DFT results

| Compound | Case | Method | Remark | Result |
|---|---|---|---|---|
| SiI3CH3* → CH3* + SiI3* on the Si-terminated C49-TiSi2(021) surface (a < c < b) | - | RPBE//rev-vdW-DF2 | not checked against measurements; the surface itself rearranges; an adsorbate has partly split | reaction energy with each species adsorbed separately -0.31 eV |
| I loss from SiClI2* to give SiClI* and I* on the Si-terminated (10-11) facet of hexagonal-phase MoSi2 | - | rev-vdW-DF2 | not checked against measurements; the surface itself rearranges | reaction energy with each species adsorbed separately -0.92 eV |
| the reaction WCp2* → W(cyclo[CCHCHCHCH])(Cp)* + H* on W(110) | - | RPBE//rev-vdW-DF2 | this method puts whole depositions too far uphill | reaction energy with each species adsorbed separately -0.84 eV |
| stepped Si(001)-2x1:H surface, SB steps, rebonded edge structure | reaction SiHSiH3(g) + H* → SiH2(SiH3)* (insertion in a surface bond) at a surface Si atom that is rebonded to a step, periodic surface cell, 4.73 nm² | HSE06-D3(BJ)//r2SCAN+rVV10 | not checked against measurements; a structure isn't fully relaxed | energy change on going from the separated reactants to the product -3.19 eV |
| surface reaction TaHBr4* + H* → TaBr4* + H2* on the Al-terminated Al3Ta(110) surface | - | rev-vdW-DF2 | this method puts whole depositions too far uphill | reaction energy with each species adsorbed separately -0.16 eV |
| otherwise H-covered 4H-SiC(000-1) with bilayer steps | reaction SiH2(g) → SiH2* (addition to dangling bonds; one Si atom bonds to the bare site) at a bare Si atom at a step's edge, a neighbouring Si bears H, 2.62 nm² cell | HSE06-D3(BJ)//r2SCAN+rVV10 | not checked against measurements; a structure isn't fully relaxed | energy change on going from the separated reactants to the product -2.92 eV |
| amorphous SiBCN with 8% H (modelled as Si28B24N54C8H10) | reaction B-C + H2 → B-H + H-C of one molecule with one B-C bond, at one 1.55 Å bond picked as typical, with the attacked B bonded to 2 N and 1 C, and the leaving C to 2 B and 2 Si at angles of 99°, 111° and 118° to the bond | PBE0-D3(BJ) on r2SCAN+rVV10 geometries | the same calculation in r2SCAN+rVV10 missed its lab check on reaction energies; the glass is a bond-switching model; this glass's gap and easiest reactions may be those of defects | product-state energy with the free molecule plus empty glass as the zero of energy (negative = more stable) 1.10 eV |
| pristine Ru(0001) | reaction [C4H9N]H* + HfCp(NMe2)3 → [C4H9N]Hf(C5H5)(NMe2)2* + HNMe2 (HfCp(NMe2)3 = (cyclopentadienyl)tris(dimethylamido)hafnium) at a full inhibitor layer of butylamine (bound by BuNH2 → C4H10N* + ½ H2; 2.5 per nm²), simulation cell cross-section 1.57 nm² | optB88-vdW//r2SCAN+rVV10 | not checked against measurements | reaction energy with the products still adsorbed, referenced to the separated reactants -0.36 eV |
| reaction of adsorbed hfac with adsorbed HCOOH to give adsorbed Hhfac and adsorbed HCOO on Cu(111) | Hhfac: hexafluoroacetylacetone (enol), hfac: hexafluoroacetylacetonate | r2SCAN+rVV10//rev-vdW-DF2 | not checked against measurements | reaction energy with each species adsorbed separately -0.07 eV |
| CH3CHCH2* → CH3CHCH* + H* on the Si-terminated CoSi2(111) surface | - | r2SCAN+rVV10//rev-vdW-DF2 | not checked against measurements | reaction energy with each species adsorbed separately -0.42 eV |
| CHNH* dissociation to HCN* + H* over ε-TaN(10-11) with N termination | - | optB88-vdW//rev-vdW-DF2 | not checked against measurements | reaction energy with each species adsorbed separately -0.46 eV |
| MoOF2(ads) → MoOF(ads) + F(ads) on the Mo(110) surface | - | RPBE//rev-vdW-DF2 | this method puts whole depositions too far uphill | reaction energy with each species adsorbed separately -0.27 eV |
| reaction SiCl3CH3* → SiCl2CH3* + Cl* on Si-terminated ZrSi2(021) (axes c < a < b) | - | r2SCAN+rVV10//rev-vdW-DF2 | not checked against measurements | reaction energy with each species adsorbed separately -1.64 eV |
| a-Si3N4 with an areal density of 4.3 per nm² for NH2 and 4.3 per nm² for NH | reaction N-H* + HfCl4 → N-HfCl3* + HCl at a full inhibitor layer of trichloro(propyl)silane (bound by Si(nPr)Cl3 + H* → SiC3H7Cl2* + HCl; 2.6 per nm²), less one molecule per cell,, simulation cell cross-section 1.16 nm² | HSE06-D3(BJ)//r2SCAN+rVV10 | not checked against measurements; its edge-sharing tetrahedra may be unusually reactive; one patch of a glass that a learned potential made; the slab has a lower form | net reaction energy with reactants and products at infinite separation 0.58 eV |
| α-cristobalite SiO2(101) with 4.9 single silanols per nm² | reaction O-Zr(NMe2)3* → O-ZrH(NMe2)2* + MeN=CH2 (β-hydride elimination; following O-H* + Zr(NMe2)4 → O-Zr(NMe2)3* + HNMe2; the grafted Zr is bonded to one O and one OH of the surface), 1.63 nm² cell | r2SCAN+rVV10 | not checked against measurements | reaction energy including product desorption 2.41 eV; ΔE_rxn (separated products, best site found) 2.35 eV; reaction energy with products still adsorbed 1.36 eV; desorption energy of the gaseous product 1.05 eV |
| the reaction PF3* → PF2* + F* on Al-terminated RuAl(100) | - | r2SCAN+rVV10//rev-vdW-DF2 | not checked against measurements; an adsorbate has partly split | reaction energy with each species adsorbed separately -0.51 eV |
| hydroxylated anatase TiO2(001) with 4.7 terminal OH/nm² | reaction O-H* + TiCl4 → O-TiCl3* + HCl (first ligand exchange), periodic surface cell, 1.28 nm² | ωB97M-V//r2SCAN+rVV10 | not checked against measurements; other bonds change too | net reaction energy including product desorption, from separated reactants to separated products -0.31 eV; reaction energy ΔE, separated reactants → adsorbed products (before desorption) -0.66 eV; desorption energy of the gaseous product 0.36 eV |
| elementary step CH2CCHC* → CH2C* + CHC* on Si-terminated PtSi(011) (b < a < c setting) | - | optB88-vdW//rev-vdW-DF2 | not checked against measurements; the surface itself rearranges | reaction energy with each species adsorbed separately 0.80 eV |
| otherwise bare Si(001)-2×1 surface with a full top layer of As atoms | reaction 2 As (top layer) → As2(g) + a dimer vacancy (desorption of a group V dimer) at the two atoms of one dimer (bare As and bare As), periodic surface cell, 2.36 nm² | HSE06-D3(BJ)//r2SCAN+rVV10 | not checked against measurements; for the first to leave a perfect terrace; its electronic state is in doubt | reaction energy including product desorption 6.96 eV |
| the reaction Mo(NH3)Cl3* → Mo(NH2)Cl3* + H* on Mo/N-terminated β-Mo2N(001) | - | rev-vdW-DF2 | this method puts whole depositions too far uphill | reaction energy with each species adsorbed separately -0.81 eV |
| the reaction IrH(PF3)2* → IrH(PF3)* + PF3* on Al/Ir-terminated IrAl(110) | - | r2SCAN+rVV10//rev-vdW-DF2 | this method puts whole depositions too far uphill | reaction energy with each species adsorbed separately -0.54 eV |
| clean TiC(100) | reaction H2 → H* + H*, simulation cell cross-section 1.21 nm² | r2SCAN+rVV10 | not checked against measurements | ΔE_rxn (separated reactants → adsorbed products, surface annealed) -1.02 eV |
| conversion of an adsorbed C6 ring into an adsorbed C6 chain on Rh(211) | chain-C6: a chain of bare carbon atoms, ring-C6: a ring of bare carbon atoms | r2SCAN+rVV10//rev-vdW-DF2 | not checked against measurements; the slab's lower magnetic state isn't used | reaction energy with each species adsorbed separately -1.70 eV |
| amorphous InGaZnO4 with 6.9 OH per nm² | reaction aniline → NHPh* + H* (by N-H scission), 1.16 nm² cell | ωB97M-V//r2SCAN+rVV10 | not checked against measurements; one patch of a glass that a learned potential made; the slab has a lower form | reaction energy with the products still adsorbed, referenced to the separated reactants -1.37 eV |